Computed values

r²SCAN predicts that W4CoCuAl10 (space group P4/mmm) has a density of states within about 0.4 eV of the Fermi energy of 0.242 states/eV per atom, a spin polarisation of the electronic states near the Fermi level of -45.61 % and a highest spin magnetic moment among all atomic sites of 1.658 μB.
revTPSS predicts that Y3GaN (space group Pm-3m) has a density of states within about 0.4 eV of the Fermi energy of 0.389 states/eV per atom.
optB88-vdW gives a Hf substitutional on Nb in TiTaNbMo6 (space group Fmm2) (1 in every 4 substituted) a density of states within about 0.4 eV of the Fermi energy of 0.753 states/eV per atom.
r²SCAN gives Ti2HfCN2 (space group P-3m1) a density of states within about 0.4 eV of the Fermi energy of 0.328 states/eV per atom.
SOGGA predicts that Ca2Pt3CuGa4 (space group P-4m2) has a density of states within about 0.4 eV of the Fermi energy of 0.472 states/eV per atom.
r²SCAN gives La2Ag3Ni (space group Pmm2) a density of states within about 0.4 eV of the Fermi energy of 0.682 states/eV per atom.
r²SCAN predicts that a Co substitutional on Ni (12-fold site) in Ni5InP (space group P4/mmm) (1 in every 20 substituted) has a density of states within about 0.4 eV of the Fermi energy of 0.556 states/eV per atom.
optB88-vdW predicts that an Ir substitutional on Pt (next to 6 Al, 2 Ni and 4 Pt) in Pt3NiAl2 (space group C2/m) (1 in every 18 substituted) has a density of states within about 0.4 eV of the Fermi energy of 0.449 states/eV per atom.
PBEsol gives BaIn4Ga3 (space group P4/mmm) a density of states within about 0.4 eV of the Fermi energy of 0.336 states/eV per atom.
r²SCAN predicts that an Al substitutional on Pt in LuPtAs (space group P63/mmc) (1 in every 12 substituted) has a density of states within about 0.4 eV of the Fermi energy of 0.244 states/eV per atom.
PBEsol predicts that Fe substituting for Nb (4-fold site) in Nb3Si2 (space group P4/mbm) (16.7% Fe) has a density of states within about 0.4 eV of the Fermi energy of 0.599 states/eV per atom, a spin polarisation of the electronic states near the Fermi level of -13.68 %, a net spin magnetisation per cell of 1.467 μB and a highest spin magnetic moment among all atomic sites of 1.587 μB.
HSE06 predicts that an Ag substitutional on Ni in FeNiAu2 (space group P4mm) (1 in every 8 substituted) has a density of states within about 0.4 eV of the Fermi energy of 0.306 states/eV per atom, a spin polarisation of the electronic states near the Fermi level of -27.07 %, a net spin magnetisation per cell of 31.52 μB and a highest spin magnetic moment among all atomic sites of 3.428 μB.
OFR2 gives a neutral Sn-on-Sc antisite in Sc3Cu4Sn2 (space group P31m) (27-atom cell) a density of states within about 0.4 eV of the Fermi energy of 0.530 states/eV per atom.
PBEsol gives a neutral In-on-As antisite defect in InAuAs2 (space group C2/m) (36-atom supercell) a density of states within about 0.4 eV of the Fermi energy of 0.276 states/eV per atom.
r²SCAN predicts that a W substitutional on Mo in Ir3Ge7-type Mo3Sb7 (8.33% W doping) has a density of states within about 0.4 eV of the Fermi energy of 0.812 states/eV per atom.
HSE06 predicts that a neutral Ag vacancy in CoNi2AgAl4 (space group P4/mmm) (32-atom cell) has a density of states within about 0.4 eV of the Fermi energy of 0.218 states/eV per atom, a spin polarisation of the electronic states near the Fermi level of -11.02 % and a highest spin magnetic moment among all atomic sites of 1.472 μB.